At the DFT-PBEsol level, InNaO2 (R3m, no. 160) shows an atomic volume of 12.7 A^3/atom. At the DFT-r2SCAN level, Mg2P2Sr (P-3m1, no. 164) shows an atomic volume of 23.2 A^3/atom. According to vdW-DF-cx, Ru2VZn (P4/mmm, no. 123) (under uniaxial strain of -0.5% in the [110] direction) has an atomic volume of 13.2 A^3/atom. According to DFT-HSE06, Ni3Sr (R-3m, no. 166) (remark: doubtful: the cells may be in different spin or electronic states, so their differences needn't come from the stated change) has an atomic volume of 17.9 A^3/atom. According to DFT (LDA), GeO (P63mc) has an atomic volume of 14.7 A^3/atom. At the r²SCAN+SOC level, Au6In (C2/m) shows an atomic volume of 17.8 A^3/atom. At the DFT-PBEsol level, Ir5Pt3 (P4/mmm) (at 5 GPa) shows an atomic volume of 14.2 A^3/atom. At the DFT-PBEsol level, AuBaIn2Si (I4mm, no. 107) shows an atomic volume of 24.4 A^3/atom.